Crystal  Symmetry  System  Theory  Remark  Result  experiment
orthorhombic Ni4YSi  Cmmm  with the lattice vectors of YNi4Al  GAM  -  density of states within about 0.2 eV of the Fermi level 0.686 states/eV per atom  -
cubic In4Cr  Im-3m  -  PBEsol+SOC  -  density of states within about 0.2 eV of the Fermi level 0.195 states/eV per atom  -
tetragonal PtRh2Co  I-4m2  -  DFT-HSE06  -  density of states within about 0.2 eV of the Fermi level 0.603 states/eV per atom; spin polarisation near the Fermi level 29.40 %; largest spin moment on one atom 2.494 μB  -
trigonal BiPdBaO6  P312  -  DFT-r2SCAN  -  density of states within about 0.2 eV of the Fermi level 0.973 states/eV per atom  -
HfTaTi2N4  Pmm2  on the lattice of HfZrTi2N4  OFR2  -  density of states within about 0.2 eV of the Fermi level 0.420 states/eV per atom  -
orthorhombic TiSc2N2  Immm  with the lattice vectors of Sc2ZrN2  DFT (LDA)  -  density of states within about 0.2 eV of the Fermi level 0.638 states/eV per atom  -
MnP-type WP  Pnma  -  DFT (LDA)  -  density of states within about 0.2 eV of the Fermi level 0.410 states/eV per atom  -
orthorhombic Au2Mn  Immm  with the lattice vectors of MnPt2  OFR2  -  density of states within about 0.2 eV of the Fermi level 0.360 states/eV per atom; mean Fermi velocity 7.231 10⁵ m/s; spin polarisation near the Fermi level -24.56 %; largest spin moment on one atom 3.773 μB  unstrained Au2Mn (tetragonal, I4/mmm): ordered moment 3.04 μB (for Mn, 290 K)
trigonal ZrHfSe3Te  P3m1  biaxially strained by -1% in the (0001) plane  rVV10  -  density of states within about 0.2 eV of the Fermi level 0.209 states/eV per atom; energy relative to the unstrained cell 1.875 meV/atom; mean in-plane stress, positive in tension -1.048 GPa  -
A15 GaV3  -  biaxially strained by -1.5% in the (001) plane  DFT-r2SCAN  -  density of states within about 0.2 eV of the Fermi level 1.570 states/eV per atom; energy relative to the unstrained cell 2.027 meV/atom; mean in-plane stress, positive in tension -2.938 GPa  -
tetragonal Ir3Ru  I4/mmm  -  DFT-PBEsol  -  density of states within about 0.2 eV of the Fermi level 0.896 states/eV per atom; mean Fermi velocity 6.486 10⁵ m/s; Drude plasma energy (mean over directions) 10.05 eV; Drude plasma energy (in the basal plane) 10.10 eV; Drude plasma energy (along c) 9.931 eV; resistivity times mean free path, ρλ (mean over directions) 3.929 10⁻¹⁶ Ω m²  -
monoclinic TiZr3P2Te4  Pm  -  r2SCAN+rVV10  -  density of states within about 0.2 eV of the Fermi level 0.384 states/eV per atom  -
monoclinic FeV2NbTi2  C2/m  -4.5% biaxial strain in (100), no Poisson relaxation  DFT (LDA)  doubtful: the average over energy may be far from the value at the Fermi level itself, and can even change the other way  density of states within about 0.2 eV of the Fermi level 0.833 states/eV per atom  -
tetragonal AlZnPdRh  P4mm  under 3 GPa  optB88-vdW  -  density of states within about 0.2 eV of the Fermi level 0.309 states/eV per atom; mean Fermi velocity 5.913 10⁵ m/s  -
tetragonal WZn2CdAs4  I-42m  -  DFT (LDA)  -  density of states within about 0.2 eV of the Fermi level 0.221 states/eV per atom  -
rhombohedral Cu5Ge  R32  biaxially strained by +2.4% in the (0001) plane  r2SCAN-L  -  density of states within about 0.2 eV of the Fermi level 0.314 states/eV per atom; energy relative to the unstrained cell 10.59 meV/atom; mean in-plane stress, positive in tension 4.846 GPa  -